First-principles data

molybdenite (molybdenum disulfide) [P63/mmc], In_Mo defect | r²SCAN+rVV10 | Bader charge of the In atom (defect charge 0) 1.35 e | Bader charge of the In atom (defect charge -2) 1.37 e
fluorinated bixbyite In2O3(111), with 3.4 F per nm², top In atom (originally bonded to 3 O and 3 F) carrying 1 py (py = pyridine), 1.78 nm² cell | r²SCAN+rVV10 (remark: a state may be metastable) | Bader charge of the In atom 1.99 e | total Bader charge of the ligands 0.15 e | outward displacement of the In atom 0.30 Å | length of the In atom's shortest bond to the surface 2.14 Å | number of the In atom's remaining bonds to the surface 6
(01-12) InF3, top In atom (originally bonded to 6 F) carrying 3 acac (the surface has 3 F fewer), 1.17 nm² cell | r²SCAN+rVV10 (remark: a state may be metastable; crowded by its periodic images) | Bader charge of the In atom 2.16 e | total Bader charge of the ligands -1.92 e | outward displacement of the In atom 1.32 Å | length of the In atom's shortest bond to the surface 2.11 Å | number of the In atom's remaining bonds to the surface 4
clean GaN(10-10) surface, reaction In (adatom) + Ga (top layer) → In (top layer) + Ga (adatom) (incorporation of an adatom), 1.32 nm² cell | r²SCAN+rVV10 | Bader charge of the In atom (in the top layer) 1.13 e
ordered Ga0.125Al0.875N [Cm], In_Ga defect, an ordered alloy | r2SCAN | Bader charge of the In atom (defect charge 0) 1.56 e
cubic ceria, In_Ce defect | r2SCAN | Bader charge of the In atom (defect charge +2) 2.02 e | Bader charge of the In atom (defect charge +1) 2.03 e | Bader charge of the In atom (defect charge -1) 2.02 e
beta-silicon carbide, In_Si defect | r2SCAN | Bader charge of the In atom (defect charge -1) 1.24 e
wurtzite BeO [P63mc], In on Be's site | r2SCAN | Bader charge of the In atom (defect charge +1) 1.90 e | Bader charge of the In atom (defect charge 0) 1.37 e | Bader charge of the In atom (defect charge -1) 0.80 e | Bader charge of the In atom (defect charge -3) -0.53 e
c-boron phosphide, In_B defect | r2SCAN | Bader charge of the In atom (defect charge 0) 0.80 e
alpha-aluminum fluoride, In_Al defect | r2SCAN | Bader charge of the In atom (defect charge 0) 2.27 e | Bader charge of the In atom (defect charge -1) 1.68 e | Bader charge of the In atom (defect charge -2) 1.00 e
cubic cadmium sulfide [F-43m], In_Cd defect | r2SCAN | Bader charge of the In atom (defect charge +1) 1.38 e
anatase titanium dioxide [I41/amd], In_Ti defect | r2SCAN (remark: this charge state isn't settled) | Bader charge of the In atom (defect charge +3) 2.01 e | Bader charge of the In atom (defect charge +2) 2.02 e | Bader charge of the In atom (defect charge 0) 2.06 e | Bader charge of the In atom (defect charge -1) 2.06 e